Computed values

Cr1 Pd1 Pt2 [No. 123] was studied in HSE12s, where its density of states within about 0.4 eV of the Fermi level equals 0.617 states/eV per atom, its spin polarisation near the Fermi level equals 50.42 % and its largest spin moment on one atom equals 3.685 μB. Within OFR2, MoAl4 [Cm] is found to have a density of states within about 0.4 eV of the Fermi level of 0.361 states/eV per atom. Within DFT-r2SCAN, Al1 Mg3 [No. 69] is found to have a density of states within about 0.4 eV of the Fermi level of 0.375 states/eV per atom. Substitutional B on the C site (B_{C}) (site 6 of 6) in Al2 C6 Hf1 Nb7 [No. 156] (16.7% B) was studied in DFT-r2SCAN, where its density of states within about 0.4 eV of the Fermi level equals 0.234 states/eV per atom. Within DFT-HSE06, substitutional Ta on the Nb site (Ta_{Nb}) (site 2 of 3) in Nb7 Ti1 [No. 139] (1 in 28) is found to have a density of states within about 0.4 eV of the Fermi level of 1.239 states/eV per atom. Substitutional Sb on the Si site (Sb_{Si}) (site 1 of 2) in Ag4 Ca1 La1 Si4 [No. 123] (1 in 16) was studied in DFT-PBEsol, where its density of states within about 0.4 eV of the Fermi level equals 0.270 states/eV per atom. Within DFT-r2SCAN, C6 Hf1 Ta5 [No. 164] is found to have a density of states within about 0.4 eV of the Fermi level of 0.286 states/eV per atom. Substitutional Zr on the Ca site (Zr_{Ca}) in Ca1 Pd6 Y1 [No. 123] (1 in 4) was studied in r²SCAN+SOC, where its density of states within about 0.4 eV of the Fermi level equals 0.634 states/eV per atom. Within DFT-HSE06, Y2Pt6P [C2/m] is found to have a density of states within about 0.4 eV of the Fermi level of 0.288 states/eV per atom. Neutral Ti on the Ta site (Ti_{Ta}) in C2 Ta1 Ti3 [No. 194] (48-atom cell) was studied in DFT-PBEsol, where its density of states within about 0.4 eV of the Fermi level equals 0.603 states/eV per atom. Within DFT-PBEsol, Cd1 Pd5 [No. 123] is found to have a density of states within about 0.4 eV of the Fermi level of 1.216 states/eV per atom. Within LAK, Zr substituting for Hf in Hf2Cr3Mn [R-3m] (1 in 8) is found to have a density of states within about 0.4 eV of the Fermi level of 0.647 states/eV per atom. Cu4 Rh1 Ta1 [No. 216] was studied in DFT-r2SCAN, where its density of states within about 0.4 eV of the Fermi level equals 0.380 states/eV per atom. Within HLE17, Bi1 Fe2 O6 Sn1 [No. 146] (remark: not the ground state) is found to have a density of states within about 0.4 eV of the Fermi level of 0.382 states/eV per atom, a spin polarisation near the Fermi level of -100 % and a largest spin moment on one atom of 3.893 μB. Within DFT-HSE06, Ba substituting for La in La2Ni2Au [Cmmm] (8.33% Ba) is found to have a density of states within about 0.4 eV of the Fermi level of 0.531 states/eV per atom. A neutral P vacancy defect (Vac_{P}) in La3 P2 Rh9 [No. 164] (28-atom cell) was studied in r²SCAN+SOC, where its density of states within about 0.4 eV of the Fermi level equals 0.802 states/eV per atom. A neutral Co vacancy defect (Vac_{Co}) in Co2 Ta1 Ti1 [No. 123] (32-atom cell) was studied in DFT-HSE06, where its density of states within about 0.4 eV of the Fermi level equals 0.375 states/eV per atom. Within BEEF-vdW, neutral Fe on the Pd site (Fe_{Pd}) in Fe1 Pd1 Pt1 V1 [No. 119] (32-atom cell) (remark: doubtful) is found to have a density of states within about 0.4 eV of the Fermi level of 0.929 states/eV per atom, a spin polarisation near the Fermi level of -60.85 %, a net spin moment of the cell of 13.06 μB and a largest spin moment on one atom of 2.701 μB. Within AM05, substitutional Pb on the Pt site (Pb_{Pt}) in Bi2 Pt3 Se2 [No. 199] (1 in 12) is found to have a density of states within about 0.4 eV of the Fermi level of 0.331 states/eV per atom. Within HISS, Cr1 Nb1 Te5 [No. 11] is found to have a density of states within about 0.4 eV of the Fermi level of 0.152 states/eV per atom, a spin polarisation near the Fermi level of 16.03 % and a largest spin moment on one atom of 3.354 μB. Substitutional Au on the In site (Au_{In}) in NaCl-type InTe (1 in 16) was studied in r²SCAN+SOC, where its density of states within about 0.4 eV of the Fermi level equals 0.393 states/eV per atom. Within DFT (LDA), Mo1 Nb1 S8 W2 [No. 6] is found to have a density of states within about 0.4 eV of the Fermi level of 0.281 states/eV per atom. Substitutional In on the Ge site (In_{Ge}) in Co1 Cr2 Ge1 [No. 216] (1 in 8) was studied in DFT-r2SCAN (remark: doubtful), where its density of states within about 0.4 eV of the Fermi level equals 0.512 states/eV per atom, its spin polarisation near the Fermi level equals 80.43 %, its net spin moment of the cell equals 7.441 μB and its largest spin moment on one atom equals 2.909 μB. Within r²SCAN+D3(BJ), neutral H in an interstitial position (H_{i}) in In1 Se3 Y4 [No. 139] (32-atom cell) is found to have a density of states within about 0.4 eV of the Fermi level of 0.283 states/eV per atom. Neutral Al on the Mo site (Al_{Mo}) in Al5 Mo1 Nb1 Ti1 [No. 123] (32-atom cell) was studied in DFT-HSE06, where its density of states within about 0.4 eV of the Fermi level equals 0.343 states/eV per atom. Substitutional As on the Si site (As_{Si}) (next to 5 Ni, 2 Pd and 2 Pt) in Ni5 Pd2 Pt1 Si4 [No. 6] (1 in 8) was studied in vdW-DF-cx, where its density of states within about 0.4 eV of the Fermi level equals 0.258 states/eV per atom. Within DFT-r2SCAN, Ba2 Cu1 Sn4 Zn3 [No. 115] is found to have a density of states within about 0.4 eV of the Fermi level of 0.308 states/eV per atom. Ir1 Rh6 Sc1 [No. 225] was studied in WC, where its density of states within about 0.4 eV of the Fermi level equals 0.927 states/eV per atom. Within DFT-r2SCAN, substitutional Fe on the Ni site (Fe_{Ni}) (site 2 of 3) in Ga3 Ni4 Sn1 Sr2 [No. 21] (1 in 12) is found to have a density of states within about 0.4 eV of the Fermi level of 0.588 states/eV per atom, a spin polarisation near the Fermi level of -5.72 % and a largest spin moment on one atom of 2.646 μB. Within optPBE-vdW, substitutional Au on the Ni site (Au_{Ni}) (site 5 of 5) in Co2 Ni5 Pd7 [No. 156] (20% Au) is found to have a density of states within about 0.4 eV of the Fermi level of 1.430 states/eV per atom, a spin polarisation near the Fermi level of -58.46 %, a net spin moment of the cell of 8.439 μB and a largest spin moment on one atom of 1.985 μB. Within DFT-PBEsol, N5 Nb1 Ti4 [No. 69] is found to have a density of states within about 0.4 eV of the Fermi level of 0.424 states/eV per atom. A neutral Sr vacancy in SrRu2GeAs [I4mm] (25-atom cell) was studied in DFT-HSE06, where its density of states within about 0.4 eV of the Fermi level equals 0.404 states/eV per atom.